Computed values

crystal  system  functional  remark  result
the aqueous cleavage of the Ti-N bond of Ti(NH2)3-NHTi(NH2)3 (a cluster model of a nitrogen-rich nitride of Ti) by HO2⁻ (keeping its O-O bond)  3 further explicit waters, etchant at 1 mol/L, a path on which the metal first binds the new group  LC-ωPBE-D3(BJ)/SMD//B3LYP-D4  this method missed its lab check; includes the metal's uptake of water; the metal may hold too few waters; forms with a further bridge, which can be much lower, were left out  ΔG_INT4 relative to infinitely separated reactants (bond unbroken, new group other than water bound to the metal), 25 °C -438.2 kJ mol⁻¹; ΔG_TS4 relative to the sum of the isolated reactants (Ti-N scission, T = 25 °C) -392.4 kJ mol⁻¹; ΔGPC relative to isolated reactants (T = 25 °C) -421.6 kJ mol⁻¹
aqueous Si–N cleavage of the Si(NH2)3-NH2 cluster model of SiN_x with water as the reactant and H3PO4 as the promoter  plus 3 explicit H2O, etchant conc. 1 M, proceeding associatively  r2SCAN-D4/SMD//B3LYP-D4  this method missed its lab check  G(INT4, adduct) − G(separated reactants) at 25 °C -85.4 kJ mol⁻¹